Calculated properties

a-Si3N4 with 4.3 NH2/nm² and 4.3 NH/nm², reaction Ru(tmm)(CO)3 → Ru(tmm)(CO)2* + CO (Ru(tmm)(CO)3 = tricarbonyl(trimethylenemethane)ruthenium) at a full inhibitor layer of methanesulfonic acid (bound by MeSO3H + NH2* → CH3SO3* + NH3; 3.4 per nm²), cell footprint 1.16 nm², gas pressure set to 10 Pa / transition-state theory on optB88-vdW//r2SCAN+rVV10 (remark: not checked against measurements; from a constrained structure, not a true saddle; its edge-sharing tetrahedra may be unusually reactive; one patch of a glass that a learned potential made; the slab has a lower form; with estimated vibrations) / decadic logarithm of the rate coefficient in s⁻¹ for reaction out of the adsorbed state at 250 °C: -24.7